- a-HfO2 with a surface OH coverage of 6.7 per nm², reaction O-H* + HfCp(NMe2)3 → O-Hf(C5H5)(NMe2)2* + HNMe2 (HfCp(NMe2)3 = (cyclopentadienyl)tris(dimethylamido)hafnium) at a full inhibitor layer of octylphosphonic acid (bound by OctPO3H2 + OH* → PC8H17O3* + H* + H2O; 5.0 per nm²), less one molecule per cell,, 1.19 nm² periodic slab, gas held at 10 Pa: transition-state theory on r2SCAN+rVV10 (remark: not checked against measurements; from a constrained structure, not a true saddle; one patch of a glass that a learned potential made; the final products' energy is unknown; the reference layer relaxed to a lower form; with estimated vibrations) log10 of the net rate per site in s⁻¹, ignoring competing reactions (150 °C) -87.5, log10 of the net rate per site in s⁻¹, ignoring competing reactions (250 °C) -72.2, log10 of the net rate per site in s⁻¹, ignoring competing reactions (350 °C) -61.7
- pristine Ru(0001), reaction Hf(NMe2)4 → C8H23HfN4* + H* (by C-H scission; Hf(NMe2)4 = tetrakis(dimethylamido)hafnium) at a full inhibitor layer of diethyl disulfide (bound by Et2S2 → 2 C2H5S*; 2.5 per nm²), 1.57 nm² periodic slab model: rev-vdW-DF2//r2SCAN+rVV10 (remark: not checked against measurements; the inhibitors move aside, over an unknown barrier) transition-state energy (relative to the separated reactants) 0.69 eV, activation barrier (from the adsorbed state) 1.28 eV, shift of the transition-state energy by the inhibitor (inhibited less uninhibited surface, each at its best site) 3.53 eV, reaction energy (from the separated reactants to the adsorbed products) 0.48 eV
- clean TiN(100), reaction Ru(tmm)(CO)3 → Ru(tmm)(CO)2* + CO* (Ru(tmm)(CO)3 = tricarbonyl(trimethylenemethane)ruthenium) at a full inhibitor layer of phenol (bound by phenol → C6H5O* + ½ H2; 5.6 per nm²), 1.78 nm² periodic slab model: r2SCAN+rVV10 (remark: not checked against measurements; a surface atom is drawn up, over an unknown barrier; from a constrained structure, not a true saddle) transition-state energy (relative to the separated reactants) 5.65 eV, activation barrier (from the adsorbed state) 6.06 eV, shift of the transition-state energy by the inhibitor (inhibited less uninhibited surface, each at its best site) 6.42 eV
- pristine Cu(111), reaction HfCl4 → HfCl3* + Cl* at a full inhibitor layer of p-toluidine (bound by toluidine → C7H8N* + ½ H2; 4.0 per nm²), 1.48 nm² periodic slab, gas held at 10 Pa: transition-state theory on optB88-vdW//r2SCAN+rVV10 (remark: not checked against measurements; from a constrained structure, not a true saddle; the inhibitors move aside, over an unknown barrier; the top may be a constrained point on the way into the layer; with estimated vibrations) log10 of the rate constant of the reaction from the adsorbed state in s⁻¹ (250 °C) 2.2
- SiO2(101) (α-cristobalite, 4.9 single SiOH/nm²), tricarbonyl(trimethylenemethane)ruthenium adsorbed on a full inhibitor layer of (dimethylamino)trimethylsilane (bound by SiMe3(NMe2) + H* → SiC3H9* + C2H7N; 2.5 per nm²), less one molecule per cell,, 1.63 nm² periodic slab model: transition-state theory on r2SCAN+rVV10 (remark: not checked against measurements; with estimated vibrations) Arrhenius activation energy of molecular desorption (250 °C) 0.64 eV, log10 of the prefactor of molecular desorption in s⁻¹ (250 °C) 17.6, log10 of the rate constant of molecular desorption in s⁻¹ (150 °C) 9.9, log10 of the rate constant of molecular desorption in s⁻¹ (250 °C) 11.4, log10 of the rate constant of molecular desorption in s⁻¹ (350 °C) 12.3
- W(110) with a (2×1) overlayer of 0.5 ML O in threefold hollow sites, reaction [C4H9S]* + Ru(EtCp)2 → EtCp* + [C4H9S]Ru(EtCp) (Ru(EtCp)2 = bis(ethylcyclopentadienyl)ruthenium) at a full inhibitor layer of butanethiol (bound by BuSH → C4H9S* + ½ H2; 5.3 per nm²), 1.70 nm² periodic slab model: rev-vdW-DF2//r2SCAN+rVV10 (remark: not checked against measurements; an inhibitor lifts off the surface, over an unknown barrier; from a constrained structure, not a true saddle) transition-state energy (relative to the separated reactants) 6.03 eV, activation barrier (from the adsorbed state) 6.57 eV
- amorphous Si3N4 functionalized with fluorine at 4.3 atoms/nm² and NH at 4.3 groups/nm², bis(ethylcyclopentadienyl)ruthenium adsorbed, 1.16 nm² periodic slab model: transition-state theory on ωB97M-V//r2SCAN+rVV10 (remark: not checked against measurements; crowded by its periodic images; one patch of a glass that a learned potential made; the slab has a lower form) Arrhenius activation energy of molecular desorption (250 °C) 0.87 eV, log10 of the rate constant of molecular desorption in s⁻¹ (150 °C) 6.9, log10 of the rate constant of molecular desorption in s⁻¹ (250 °C) 8.9, log10 of the rate constant of molecular desorption in s⁻¹ (350 °C) 10.2, log10 of the rate constant of molecular desorption in s⁻¹ (450 °C) 11.2